| formula | functional | volumetric mass density [g cm⁻³] | avg. NN distance rNN [angstrom] | lattice parameter a [angstrom] | lattice parameter c [angstrom] | average distance from W to its 4 nearest neighbors [angstrom] | experimental value |
|---|---|---|---|---|---|---|---|
| scheelite-type calcium wolframate | DFT-PBEsol | 6.204 | 1.905 | 5.234 | 11.25 | 1.802 | density = 6.06 g/cm³ (scheelite, 298 K), a = 5.242, c = 11.372 Å (scheelite, 298 K, X-ray diffraction) |